1. a-TiSi$_{2}$O$_{6}$, one NH3 molecule, at one cell's bottleneck, in a ring of 1 Ti, 7 Si and 8 O atoms, centred 1.71 Å from the nearest atom of the undisturbed glass, closest contact H to O 1.98 Å: PBE0-D3(BJ) on r2SCAN+rVV10 geometries (remark: not checked against measurements; a learned potential made the glass; a lower path may be missing) barrier to permeation (highest point of the easiest path through the glass, relative to the free gas) 0.73 eV, barrier to diffusion (highest point of the easiest path through the glass, relative to the lowest site) 2.44 eV